Simulation summary

RbLi₂ScSb₂ [P3̄m1, #164]
functional: LDA
formation energy: -0.76 eV/atom

ZrVSn [P4/nmm, #129]
functional: PBEsol
formation energy: -0.35 eV/atom

Ti₃NbAl₄ [C2/m, #12]
functional: PET-OMAD-S (machine-learned potential)
formation energy: -0.39 eV/atom

Mg4ZnS4Te [I-4]
functional: MACE-MPA-0 (machine-learned potential)
formation energy: -1.16 eV/atom

In₂Ga₂AlN₅ [I4̄m2, #119]
functional: HSE06
remark: doubtful: it includes the strain energy of another functional's geometry
formation energy: -0.43 eV/atom

KNaHfF₆ [P312, #149]
functional: r2SCAN
remark: doubtful: two programs disagree under PBEsol
formation energy: -3.66 eV/atom

Hf₃TaN₄ [P6̄m2, #187]
functional: r²SCAN-L
formation energy: -1.67 eV/atom

PbSi₆C₇ [R3m, #160]
functional: r2SCAN
formation energy: 0.04 eV/atom

La₃Y₃Zn₃Al₂Ga [Imm2, #44]
functional: TM
remark: doubtful: it includes the strain energy of another functional's geometry
formation energy: -0.38 eV/atom

RbMgScCl6 [P312]
functional: r²SCAN+rVV10
formation energy: -2.40 eV/atom

NbSi₄C₅ [P3m1, #156]
functional: PBEsol
formation energy: -0.07 eV/atom

ordered Mo₀.₅W₀.₅Co₃ [Cmmm, #65]
functional: LDA
remark: doubtful: it includes the strain energy of another functional's geometry
formation energy: -0.09 eV/atom